Simulation summary

When Ga4AlSb3As2 (Imm2) is calculated with HSEsol, the computed band gap is 0.93 eV.

When ZnNbPt2 (P4/mmm, tetragonal) is calculated with HSE06 hybrid DFT, the computed band gap is 0.00 eV.

We ran DFT (PBEsol) on AgGaTe2 (I-42d) (remark: without LO-TO splitting) and found that its highest-frequency Γ mode without LO–TO splitting is 200 1/cm.

We ran HSE06 hybrid DFT on Sr3CaCu2 (P4/mmm, tetragonal) and found that its bulk modulus is 19 GPa.

We ran r2SCAN+SOC on Ta5Mo (Cmmm, orthorhombic) and found that its atomic volume is 17.6 Å3/atom.

When gallium monoxide (GaO) (Immm, orthorhombic) (at 4 GPa) is calculated with r2SCAN meta-GGA, the atomic volume is 13.0 Å3/atom.

When LaYCo2Ge2Si4 (Amm2, orthorhombic) is calculated with SevenNet-l3i5 (machine-learned potential), the bulk modulus is 114 GPa.

When MnAl2Pd9 (P-3m1, trigonal) is calculated with DFT (PBEsol), the atomic volume is 14.3 Å3/atom.